DFT results

At the DFT-PBE level, the (10-10) surface of HfZrC2 (space group R-3m) (3.8 Å film) shows a surface energy of 2.72 J/m2.
According to DFT-PBE, the (100) surface of beta-Ga₂O₃ (space group C2/m) (t_film = 17.9 Å) (remark: doubtful: it includes the strain energy of another functional's geometry) has a surface energy of 0.41 J/m2.
According to DFT-PBE, the (11-20) surface of Zr₂RuFeSe₂ (space group R3m) (t_film = 8.4 Å) (remark: doubtful) has a surface energy of 1.25 J/m2.
When WC (P-6m2) is measured, the mean surface energy is 2.8 J/m². At the DFT-PBEsol level, the (10-10) surface of WC (space group P63/mmc) (12.6 Å film) (remark: doubtful: it includes the strain energy of another functional's geometry) shows a surface energy of 2.92 J/m2.
According to vdW-DF, the (11-20) surface of WC-type NbN (t_film = 5.9 Å) (remark: doubtful: it includes the strain energy of another functional's geometry) has a surface energy of 2.88 J/m2.
At the DFT-PBE level, the (10-10) surface of AlN (t_film = 8.1 Å) shows a surface energy of 2.31 J/m2.
According to DFT-PBE, the (110) surface of zircon (ZrSiO₄) (t_film = 9.4 Å) (remark: doubtful: it includes the strain energy of another functional's geometry) has a surface energy of 1.06 J/m2.
According to PW91, the (010) surface of GaAlS3 (space group C2/m) (5.4 Å film) (remark: doubtful: it includes the strain energy of another functional's geometry) has a surface energy of 0.13 J/m2.